Relaxed structures from a DFT study of Ge on Si's site next to O on N's site in Si3N4 (P63/m)

They can include metastable forms and reference structures, such as a clean host or a free molecule. Learned potentials proposed many of the starting structures, and made any amorphous part.

A periodic cell (GeN95OSi71, charge +1), relaxed in HSE06:
168
Lattice="0 -13.1593 0 11.3963 -6.5797 0 -3.7988 6.5797 11.6104" pbc="T T T"
N 8.617 -15.326 0.728
Si 5.39 -14.68 0.725
Si 10.02 -14.312 0.729
N 5.219 -12.953 0.728
N 1.369 -11.193 0.725
N 8.971 -11.187 0.731
Si -0.215 -10.491 0.726
Si 7.39 -10.486 0.72
N -0.002 -8.777 0.727
N 4.817 -8.757 0.72
Si 1.587 -8.102 0.722
Si 9.188 -8.094 0.716
Si 6.213 -7.733 0.684
N 1.408 -6.379 0.724
N 9.005 -6.375 0.723
N 5.171 -4.589 0.712
Si 3.581 -3.899 0.719
N 1.017 -2.171 0.724
N 3.797 -2.187 0.726
Si 2.419 -1.15 0.722
N 7.595 -8.769 0.762
N 6.209 -6.737 2.096
N 10.377 -17.58 2.181
Si 7.816 -15.814 2.18
N 6.224 -15.132 2.178
N 2.389 -13.368 2.176
N 9.994 -13.362 2.181
Si 5.172 -12.012 2.176
Si 2.199 -11.649 2.174
Si 9.819 -11.645 2.169
N 3.793 -10.98 2.168
N 6.578 -10.968 2.184
Si 3.992 -9.274 2.155
N 2.425 -8.552 2.173
N 10.022 -8.558 2.174
Si 1.387 -5.435 2.176
Si 8.969 -5.424 2.168
Si 6.013 -5.009 2.157
N 0.006 -4.391 2.178
N 2.783 -4.407 2.175
N 7.607 -4.369 2.182
Si 0.226 -2.683 2.171
N 8.619 -15.317 3.63
Si 5.39 -14.681 3.629
Si 10.026 -14.31 3.631
N 5.219 -12.953 3.628
N 1.372 -11.192 3.626
N 8.984 -11.186 3.63
Si 7.397 -10.57 3.629
Si -0.212 -10.49 3.627
N 0.001 -8.777 3.628
N 4.794 -8.819 3.628
O 7.671 -8.827 3.628
Si 1.591 -8.106 3.628
Si 9.266 -8.083 3.627
Ge 6.146 -7.652 3.628
N 1.415 -6.381 3.628
N 8.956 -6.399 3.627
N 5.174 -4.622 3.628
Si 3.586 -3.909 3.628
N 1.016 -2.173 3.626
N 3.801 -2.196 3.628
Si 2.422 -1.156 3.625
Si 5.172 -12.012 5.081
Si 2.199 -11.648 5.077
N 3.793 -10.98 5.086
N 6.579 -10.968 5.074
Si 3.992 -9.273 5.101
N 2.425 -8.552 5.083
N -1.402 -6.783 5.082
Si 1.386 -5.435 5.081
Si 8.969 -5.424 5.087
Si -1.577 -5.066 5.091
Si 6.013 -5.009 5.099
N 0.006 -4.391 5.077
N 2.783 -4.407 5.081
N 7.606 -4.369 5.076
Si 0.225 -2.683 5.08
Si 7.817 -2.655 5.081
N -1.374 -1.979 5.08
N 6.223 -1.973 5.079
N 2.389 -0.208 5.073
N -1.02 2.159 5.073
N 6.209 -6.737 5.16
N 8.617 -15.325 6.533
N 5.219 -12.953 6.528
N 1.369 -11.192 6.526
N 8.971 -11.188 6.53
Si -0.215 -10.491 6.528
Si 7.391 -10.486 6.538
N -0.002 -8.777 6.528
N 4.817 -8.757 6.535
N 7.595 -8.769 6.493
Si 1.587 -8.102 6.535
Si 9.188 -8.093 6.537
Si -1.375 -7.732 6.536
N 1.409 -6.378 6.533
N 9.004 -6.375 6.531
N 5.171 -4.589 6.544
Si 3.581 -3.899 6.536
N 1.016 -2.172 6.528
N 3.796 -2.188 6.531
Si 5.39 -1.521 6.532
Si 2.418 -1.15 6.525
Si 6.212 -7.733 6.571
Si 5.177 -12.005 7.981
N 3.798 -10.966 7.982
N 6.578 -10.98 7.98
Si 4.007 -9.253 7.992
N 2.425 -8.55 7.985
N -1.406 -6.782 7.983
N 6.186 -6.779 8.003
Si 1.378 -5.429 7.984
Si -1.59 -5.061 7.987
Si 6.006 -5.052 7.993
N -0.001 -4.387 7.979
N 2.776 -4.403 7.984
N 7.597 -4.385 7.981
Si 0.21 -2.675 7.979
Si 7.81 -2.67 7.983
N -1.377 -1.972 7.979
N 6.224 -1.97 7.982
N 2.39 -0.201 7.971
Si -2.421 1.155 7.986
Si 2.206 1.522 7.977
N -1.022 2.174 7.979
Si 7.385 -10.486 9.435
N -0.001 -8.771 9.433
N 4.817 -8.753 9.44
N 7.595 -8.771 9.426
Si 1.59 -8.099 9.436
Si -1.379 -7.731 9.434
Si 6.216 -7.732 9.449
N 1.41 -6.375 9.436
N -2.428 -4.609 9.433
N 5.168 -4.607 9.441
Si 3.584 -3.905 9.434
N 1.017 -2.172 9.427
N 3.796 -2.19 9.44
Si -2.21 -1.519 9.433
Si 5.388 -1.519 9.431
Si 2.417 -1.151 9.416
N -2.392 0.204 9.433
N 5.208 0.205 9.431
N 1.37 1.973 9.426
Si -0.215 2.675 9.43
N -2.781 4.409 9.434
Si 5.177 -12.004 10.879
N 3.798 -10.966 10.888
N 6.576 -10.985 10.884
Si 4.009 -9.25 10.889
N 2.426 -8.549 10.886
N -1.408 -6.782 10.884
N 6.192 -6.781 10.894
Si 1.378 -5.427 10.884
Si -1.593 -5.06 10.884
Si 6.008 -5.059 10.886
N -0.001 -4.387 10.883
N 2.778 -4.4 10.889
N 7.597 -4.386 10.887
Si 0.208 -2.674 10.875
Si 7.809 -2.673 10.881
N -1.375 -1.971 10.882
N 6.221 -1.972 10.885
N 2.387 -0.2 10.862
Si -2.42 1.152 10.884
Si 2.206 1.527 10.873
N -1.022 2.175 10.882

A periodic cell (GeN95OSi71, charge -1), relaxed in HSE06:
168
Lattice="0 -13.1593 0 11.3963 -6.5797 0 -3.7988 6.5797 11.6104" pbc="T T T"
N 8.61 -15.323 0.729
Si 5.405 -14.651 0.722
Si 10.018 -14.304 0.731
N 5.239 -12.935 0.724
N 1.359 -11.205 0.72
N 8.964 -11.198 0.721
Si -0.23 -10.512 0.725
Si 7.389 -10.482 0.72
N -0.039 -8.804 0.715
N 4.803 -8.753 0.727
N 7.594 -8.769 0.721
Si 1.558 -8.17 0.695
Si 9.185 -8.09 0.725
Si 6.21 -7.728 0.732
N 1.535 -6.479 0.694
N 8.988 -6.37 0.717
N 5.181 -4.57 0.72
Si 3.595 -3.825 0.738
N 1.012 -2.171 0.731
N 3.813 -2.124 0.699
Si 2.406 -1.135 0.727
N 10.367 -17.593 2.179
Si 7.805 -15.828 2.178
N 6.227 -15.113 2.177
N 2.375 -13.351 2.178
N 9.995 -13.343 2.177
Si 5.19 -11.994 2.174
Si 2.202 -11.626 2.178
Si 9.806 -11.624 2.176
N 3.803 -10.975 2.177
N 6.584 -10.97 2.175
Si 3.987 -9.256 2.177
N 2.339 -8.707 2.178
N 10.026 -8.49 2.178
N 6.232 -6.774 2.178
Ge 2.845 -6.169 2.178
Si 8.954 -5.434 2.181
Si 5.99 -5.05 2.179
N 7.589 -4.38 2.179
O -0.164 -4.254 2.177
N 2.8 -4.228 2.179
Si 0.2 -2.665 2.178
N 8.609 -15.323 3.627
Si 5.406 -14.652 3.632
Si 10.018 -14.305 3.623
N 5.239 -12.936 3.624
N 1.359 -11.205 3.636
N 8.964 -11.198 3.632
Si -0.231 -10.512 3.633
Si 7.389 -10.482 3.629
N -0.039 -8.803 3.64
N 4.803 -8.753 3.627
N 7.593 -8.769 3.633
Si 9.185 -8.089 3.632
Si 6.21 -7.728 3.624
N 8.988 -6.369 3.643
N 5.182 -4.57 3.639
Si 3.596 -3.825 3.62
N 1.012 -2.171 3.625
Si 2.406 -1.135 3.63
Si 1.558 -8.17 3.661
N 1.535 -6.479 3.663
N 3.813 -2.124 3.659
Si 1.421 -5.46 5.003
N 0.018 -4.411 5.038
Si 5.189 -12.008 5.08
Si 2.203 -11.636 5.087
N 3.805 -10.986 5.08
N 6.581 -10.979 5.082
Si 4.008 -9.273 5.083
N 2.402 -8.66 5.108
N -1.409 -6.789 5.081
N 6.181 -6.779 5.078
Si 8.967 -5.428 5.096
Si -1.576 -5.065 5.073
Si 6.003 -5.051 5.08
N 2.788 -4.374 5.064
N 7.597 -4.382 5.093
Si 0.218 -2.695 5.072
Si 7.813 -2.669 5.081
N -1.369 -1.978 5.078
N 6.234 -1.958 5.083
N 2.374 -0.2 5.088
N -1.024 2.16 5.094
N 8.62 -15.336 6.535
N 5.214 -12.958 6.53
N 1.366 -11.2 6.54
N 8.978 -11.19 6.525
Si -0.214 -10.489 6.541
Si 7.393 -10.486 6.529
N 0 -8.775 6.538
N 4.818 -8.757 6.53
N 7.599 -8.772 6.529
Si 1.596 -8.104 6.53
Si 9.193 -8.102 6.53
Si -1.375 -7.736 6.531
Si 6.218 -7.732 6.528
N 1.433 -6.377 6.514
N 9.002 -6.379 6.545
N 5.173 -4.606 6.536
Si 3.584 -3.907 6.521
N 1.02 -2.184 6.528
N 3.801 -2.19 6.539
Si 5.391 -1.522 6.533
Si 2.417 -1.156 6.532
Si 5.178 -12.009 7.98
N 3.799 -10.97 7.981
N 6.581 -10.99 7.977
Si 4.01 -9.255 7.982
N 2.428 -8.553 7.987
N -1.41 -6.788 7.982
N 6.186 -6.785 7.981
Si 1.388 -5.434 7.961
Si -1.587 -5.064 7.978
Si 6.01 -5.061 7.984
N 0.004 -4.394 7.973
N 2.785 -4.406 7.979
N 7.601 -4.393 7.995
Si 0.213 -2.679 7.979
Si 7.815 -2.68 7.987
N -1.37 -1.975 7.977
N 6.23 -1.973 7.984
N 2.387 -0.208 7.986
Si -2.414 1.143 8.008
Si 2.205 1.517 7.987
N -1.02 2.174 7.992
Si 7.387 -10.489 9.43
N 0.002 -8.77 9.431
N 4.822 -8.757 9.432
N 7.597 -8.775 9.424
Si 1.592 -8.098 9.432
Si -1.381 -7.735 9.436
Si 6.222 -7.735 9.433
N 1.416 -6.375 9.424
N -2.43 -4.619 9.424
N 5.18 -4.609 9.438
Si 3.593 -3.907 9.428
N 1.019 -2.179 9.434
N 3.801 -2.192 9.435
Si -2.202 -1.525 9.435
Si 5.394 -1.526 9.436
Si 2.418 -1.154 9.438
N 5.203 0.199 9.429
N 1.371 1.971 9.435
Si -0.217 2.674 9.448
N -2.78 4.397 9.439
N -2.367 0.201 9.455
Si 5.168 -12.008 10.878
N 3.797 -10.962 10.877
N 6.575 -11.001 10.875
Si 4.013 -9.248 10.886
N 2.435 -8.536 10.882
N -1.425 -6.779 10.879
N 6.188 -6.789 10.883
Si 1.391 -5.428 10.875
Si -1.594 -5.056 10.879
Si 6.021 -5.064 10.89
N 0.007 -4.406 10.882
N 2.783 -4.399 10.877
N 7.616 -4.411 10.928
Si 0.209 -2.694 10.881
Si 7.817 -2.696 10.895
N -1.397 -2.08 10.858
N 6.229 -1.978 10.888
N 2.383 -0.201 10.888
Si 2.204 1.528 10.889
N -1.012 2.206 10.905
Si -2.378 1.119 10.965

A periodic cell (GeN95OSi71, charge +1), relaxed in DD-r2SCAN (24.8% exact exchange):
168
Lattice="0 -13.1054 0 11.3496 -6.5527 0 -3.7832 6.5527 11.5686" pbc="T T T"
N 8.58 -15.265 0.726
Si 5.367 -14.618 0.723
Si 9.978 -14.256 0.728
N 5.198 -12.898 0.726
N 1.366 -11.148 0.723
N 8.936 -11.143 0.729
Si -0.211 -10.449 0.724
Si 7.363 -10.444 0.719
N -0.002 -8.741 0.726
N 4.796 -8.722 0.719
Si 1.58 -8.066 0.72
Si 9.15 -8.058 0.715
Si 6.186 -7.704 0.684
N 1.403 -6.35 0.723
N 8.968 -6.347 0.721
N 5.152 -4.573 0.711
Si 3.569 -3.884 0.718
N 1.01 -2.164 0.722
N 3.781 -2.179 0.724
Si 2.407 -1.148 0.721
N 7.565 -8.733 0.761
Si 3.974 -9.235 2.149
N 6.186 -6.714 2.092
N 10.336 -17.507 2.174
Si 7.782 -15.75 2.173
N 6.196 -15.069 2.171
N 2.38 -13.316 2.169
N 9.953 -13.31 2.174
Si 5.152 -11.96 2.169
Si 2.192 -11.603 2.167
Si 9.78 -11.6 2.163
N 3.778 -10.935 2.162
N 6.553 -10.92 2.177
N 2.414 -8.516 2.167
N 9.978 -8.523 2.168
Si 1.383 -5.41 2.169
Si 8.934 -5.4 2.161
Si 5.989 -4.994 2.151
N 0.007 -4.373 2.171
N 2.774 -4.388 2.168
N 7.575 -4.352 2.174
Si 0.222 -2.671 2.165
N 8.583 -15.257 3.618
Si 5.368 -14.619 3.616
Si 9.983 -14.254 3.619
N 5.198 -12.898 3.616
N 1.369 -11.148 3.614
N 8.949 -11.139 3.618
Si 7.369 -10.526 3.617
Si -0.208 -10.448 3.615
N 4.775 -8.784 3.616
O 7.638 -8.79 3.616
N 0.002 -8.741 3.616
Si 1.584 -8.07 3.616
Si 9.226 -8.048 3.615
Ge 6.123 -7.626 3.616
N 1.409 -6.353 3.616
N 8.919 -6.371 3.615
N 5.156 -4.605 3.616
Si 3.574 -3.894 3.616
N 1.009 -2.166 3.614
N 3.785 -2.187 3.616
Si 2.411 -1.153 3.613
Si 5.153 -11.96 5.063
Si 2.192 -11.603 5.06
N 3.778 -10.935 5.069
N 6.554 -10.921 5.056
Si 3.974 -9.235 5.083
N 2.414 -8.516 5.065
N -1.397 -6.757 5.064
N 6.185 -6.714 5.139
Si 1.383 -5.41 5.063
Si 8.934 -5.4 5.069
Si -1.57 -5.047 5.073
Si 5.989 -4.994 5.081
N 0.006 -4.373 5.06
N 2.773 -4.388 5.063
N 7.575 -4.352 5.059
Si 0.222 -2.672 5.063
Si 7.782 -2.644 5.063
N -1.372 -1.97 5.062
N 6.196 -1.964 5.062
N 2.38 -0.21 5.056
N -1.013 2.151 5.056
N 8.58 -15.264 6.511
N 5.198 -12.898 6.506
N 1.366 -11.148 6.503
N 8.937 -11.144 6.507
Si -0.211 -10.448 6.506
Si 7.363 -10.444 6.515
N -0.002 -8.741 6.505
N 4.796 -8.723 6.512
N 7.564 -8.733 6.47
Si 1.58 -8.067 6.512
Si 9.149 -8.058 6.514
Si -1.371 -7.702 6.513
Si 6.186 -7.704 6.547
N 1.403 -6.35 6.51
N 8.967 -6.347 6.509
N 5.152 -4.573 6.521
Si 3.569 -3.885 6.513
N 1.01 -2.164 6.505
N 3.781 -2.179 6.508
Si 5.367 -1.512 6.509
Si 2.407 -1.148 6.503
N 2.381 -0.203 7.944
Si 2.198 1.513 7.949
Si 5.158 -11.954 7.954
N 3.783 -10.922 7.954
N 6.553 -10.934 7.952
Si 3.988 -9.215 7.964
N 2.413 -8.514 7.957
N -1.4 -6.757 7.955
N 6.162 -6.755 7.975
Si 1.374 -5.404 7.956
Si -1.583 -5.043 7.959
Si 5.983 -5.035 7.964
N -0.001 -4.369 7.951
N 2.767 -4.384 7.956
N 7.566 -4.368 7.953
Si 0.207 -2.664 7.951
Si 7.775 -2.659 7.955
N -1.373 -1.963 7.951
N 6.196 -1.961 7.954
Si -2.409 1.152 7.958
N -1.015 2.166 7.951
Si 7.358 -10.443 9.402
N -0.001 -8.735 9.4
N 4.796 -8.719 9.406
N 7.565 -8.736 9.393
Si 1.582 -8.064 9.403
Si -1.375 -7.702 9.401
Si 6.189 -7.702 9.416
N 1.404 -6.346 9.402
N -2.416 -4.591 9.4
N 5.149 -4.59 9.407
Si 3.573 -3.889 9.401
N 1.01 -2.165 9.394
N 3.781 -2.182 9.407
Si -2.202 -1.51 9.4
Si 5.365 -1.51 9.398
Si 2.405 -1.149 9.384
N -2.382 0.205 9.4
N 5.187 0.206 9.398
N 1.367 1.963 9.393
Si -0.211 2.663 9.397
N -2.772 4.389 9.401
Si 5.158 -11.953 10.841
N 3.783 -10.921 10.849
N 6.552 -10.939 10.846
N 2.414 -8.513 10.848
N -1.402 -6.757 10.846
Si 1.375 -5.402 10.846
Si -1.585 -5.042 10.846
Si 5.984 -5.041 10.848
N -0.001 -4.369 10.845
N 7.566 -4.369 10.849
Si 0.205 -2.663 10.837
Si 7.775 -2.662 10.843
N -1.371 -1.963 10.844
N 6.194 -1.963 10.846
N 2.378 -0.202 10.825
Si -2.408 1.149 10.846
Si 2.199 1.518 10.835
N -1.015 2.167 10.844
Si 3.991 -9.212 10.851
N 6.167 -6.756 10.856
N 2.769 -4.38 10.851

A periodic cell (GeN95OSi71, charge -1), relaxed in DD-r2SCAN (24.8% exact exchange):
168
Lattice="0 -13.1054 0 11.3496 -6.5527 0 -3.7832 6.5527 11.5686" pbc="T T T"
N 8.571 -15.26 0.726
Si 5.381 -14.587 0.719
Si 9.974 -14.247 0.728
N 5.214 -12.878 0.72
N 1.354 -11.159 0.717
N 8.929 -11.152 0.719
Si -0.228 -10.468 0.722
Si 7.36 -10.439 0.718
N -0.04 -8.766 0.712
N 4.781 -8.718 0.725
N 7.561 -8.732 0.718
Si 1.548 -8.133 0.694
Si 9.145 -8.054 0.723
Si 6.181 -7.697 0.73
N 1.523 -6.448 0.695
N 8.95 -6.341 0.715
N 5.162 -4.549 0.718
Si 3.582 -3.808 0.735
N 1.005 -2.162 0.729
N 3.796 -2.114 0.697
Si 2.393 -1.131 0.724
N 10.326 -17.518 2.171
Si 7.769 -15.761 2.17
N 6.198 -15.048 2.169
N 2.364 -13.298 2.171
N 9.954 -13.291 2.169
Si 5.169 -11.941 2.166
Si 2.192 -11.581 2.17
Si 9.767 -11.579 2.168
N 3.785 -10.93 2.169
N 6.557 -10.923 2.167
Si 3.966 -9.218 2.169
N 2.326 -8.669 2.17
N 9.982 -8.455 2.171
N 6.206 -6.747 2.17
Ge 2.818 -6.135 2.171
Si 8.918 -5.409 2.173
Si 5.967 -5.029 2.171
N 7.558 -4.36 2.171
O -0.165 -4.235 2.169
N 2.79 -4.21 2.171
Si 0.198 -2.653 2.17
N 8.571 -15.26 3.614
Si 5.381 -14.588 3.618
Si 9.974 -14.247 3.61
N 5.215 -12.879 3.611
N 1.354 -11.159 3.623
N 8.929 -11.152 3.618
Si -0.228 -10.468 3.62
Si 7.36 -10.438 3.616
N -0.04 -8.766 3.627
N 4.781 -8.718 3.613
N 7.561 -8.731 3.62
Si 1.548 -8.133 3.645
Si 9.145 -8.053 3.618
Si 6.181 -7.697 3.61
N 1.523 -6.448 3.646
N 8.95 -6.34 3.63
N 5.162 -4.549 3.625
Si 3.582 -3.808 3.607
N 1.005 -2.163 3.612
N 3.796 -2.115 3.645
Si 2.393 -1.131 3.617
Si 1.413 -5.433 4.983
N 0.016 -4.391 5.019
N 2.778 -4.355 5.046
Si 5.167 -11.955 5.062
Si 2.194 -11.59 5.068
N 3.788 -10.939 5.062
N 6.555 -10.932 5.063
Si 3.987 -9.232 5.064
N 2.389 -8.617 5.088
N -1.405 -6.762 5.063
N 6.154 -6.752 5.059
Si 8.931 -5.403 5.078
Si -1.57 -5.045 5.054
Si 5.978 -5.031 5.061
N 7.564 -4.362 5.074
Si 0.213 -2.682 5.053
Si 7.777 -2.656 5.063
N -1.368 -1.966 5.061
N 6.205 -1.947 5.065
N 2.363 -0.201 5.07
N -1.019 2.153 5.076
N 8.581 -15.273 6.512
N 5.19 -12.901 6.507
N 1.361 -11.153 6.517
N 8.942 -11.144 6.501
Si -0.212 -10.445 6.518
Si 7.364 -10.442 6.505
N -0.002 -8.737 6.515
N 4.795 -8.721 6.506
N 7.566 -8.734 6.505
Si 1.587 -8.066 6.505
Si 9.152 -8.064 6.507
Si -1.373 -7.705 6.507
Si 6.189 -7.701 6.504
N 1.425 -6.346 6.488
N 8.963 -6.349 6.522
N 5.153 -4.587 6.512
Si 3.571 -3.89 6.497
N 1.012 -2.175 6.504
N 3.784 -2.18 6.515
Si 5.367 -1.512 6.51
Si 2.404 -1.152 6.509
N 6.554 -10.942 7.949
Si 1.382 -5.408 7.93
Si -1.582 -5.044 7.949
N 0.002 -4.374 7.944
N 2.774 -4.385 7.95
N -1.368 -1.964 7.949
Si 5.157 -11.956 7.951
N 3.781 -10.924 7.952
Si 3.989 -9.215 7.953
N 2.415 -8.515 7.958
N -1.406 -6.761 7.953
N 6.16 -6.759 7.952
Si 5.984 -5.041 7.955
N 7.568 -4.374 7.967
Si 0.208 -2.666 7.951
Si 7.778 -2.667 7.958
N 6.201 -1.962 7.955
N 2.376 -0.208 7.957
Si -2.404 1.142 7.981
Si 2.195 1.51 7.958
N -1.015 2.168 7.964
Si 7.357 -10.445 9.396
N 0 -8.732 9.397
N 4.798 -8.721 9.398
N 7.565 -8.738 9.39
Si 1.583 -8.06 9.398
Si -1.379 -7.704 9.401
Si 6.193 -7.704 9.399
N 1.408 -6.344 9.389
N -2.419 -4.599 9.39
N 5.159 -4.59 9.404
Si 3.58 -3.89 9.394
N 1.011 -2.17 9.4
N 3.784 -2.182 9.401
Si -2.196 -1.514 9.402
Si 5.369 -1.515 9.402
Si 2.405 -1.15 9.405
N -2.36 0.205 9.422
N 5.18 0.202 9.395
N 1.366 1.964 9.401
Si -0.215 2.663 9.414
N -2.772 4.38 9.405
Si 5.147 -11.955 10.839
N 6.548 -10.953 10.835
N 3.781 -10.915 10.838
Si 3.992 -9.208 10.846
N 2.421 -8.498 10.842
N -1.42 -6.753 10.84
N 6.162 -6.762 10.844
Si 1.385 -5.402 10.835
Si -1.588 -5.037 10.84
N 0.005 -4.386 10.843
N 2.772 -4.379 10.838
Si 0.204 -2.68 10.842
N -1.394 -2.065 10.82
N 6.199 -1.967 10.848
N 2.371 -0.2 10.849
Si 5.996 -5.045 10.851
N 7.582 -4.391 10.889
Si 7.78 -2.682 10.856
Si -2.37 1.12 10.928
Si 2.194 1.521 10.851
N -1.007 2.198 10.866
